First-principles data

Crystal  Symmetry  Case  Functional  Mean linear thermal expansion from 300 K to 1200 K in dynamics under a universal potential [10⁻⁶/K]
Ba2Sc2O5 (barium scandium oxide)  P4/mmm, tetragonal  temperature: 1200  PET-MAD, by classical dynamics  13.6
SrCaLaCu2ZnSi3  Ama2  temperature: 1200  PET-MAD, by classical dynamics  13.5
Zr3O3N2  Cmcm  temperature: 1200  PET-MAD, by classical dynamics  6.5
Ca3Ag2Ga9 intermetallic  Immm, orthorhombic  temperature: 1200  PET-MAD, by classical dynamics  33.1